DFT results

With r2SCAN+rVV10, we obtain for I4_1/amd LuPO4(100) with a P-3m1 SnSe2(0001) overlayer a work of separation of 0.298 J/m2, a shortest nearest-neighbour distance across the interface of 3.02 Å and an interfacial dipole energy of 0.0558 eV.